CoTi2S4 (space group C2/m), (100) surface, 11.0 Å film
functional: PBEsol
E_vac − EF: 3.29 eV

Hf2TaS3Te3, Bi atom occupying a Te lattice site (site 2 of 3) in a sheet, 1 out of 9
functional: HSE12s
remark: doubtful
E_vac − EF: 4.58 eV

Ca2MgPt2, thin film exposing the (100) face, thickness ≈ 9 Å, Cd substituted for the outermost Ca
functional: PBEsol
E_vac − EF: 3.89 eV

CaPtAl, thin film exposing the (100) face, thickness ≈ 7 Å, Si substituted for the outermost Al
functional: r²SCAN
E_vac − EF: 4.07 eV

(0001) Pt3Ag2 surface (space group P-3m1), 11.8 Å thick layer
functional: PBEsol
E_vac − EF: 5.99 eV

(11-20) Co2PdNi4 surface (space group R-3m), 6.3 Å thick layer
functional: r²SCAN
E_vac − EF: 4.43 eV

(110) MnFe2PdNi2 surface (space group P4mm), 5.5 Å thick layer
functional: PBEsol
E_vac − EF: 4.66 eV

Co3Ga, thin film exposing the (100) face, ca. 7 Å thick
functional: WC
E_vac − EF: 4.53 eV

TiW (space group Cmme), (010) surface, 6.8 Å film
functional: PBEsol
E_vac − EF: 4.76 eV

(100) Nb2Mo3 surface (space group C2/m), 12.9 Å thick layer
functional: PBEsol
E_vac − EF: 3.72 eV

(010) VRh5 surface (space group Cmmm), 5.6 Å thick layer
functional: v2-sregTM
E_vac − EF: 4.81 eV

Hf2NbTe2 (space group I4/mmm), sheet, 1 layer
functional: LDA
E_vac − EF: 4.11 eV